Calculated properties

According to MACE-MPA-0 (machine-learned potential), orthorhombic Si5Sn (Imm2, no. 44) (at p = 1.5 GPa) has a mean atomic volume of 22 Å³ per atom. At the PBEsol level, orthorhombic Re2W (Fmmm, no. 69) shows a mean atomic volume of 15 Å³ per atom.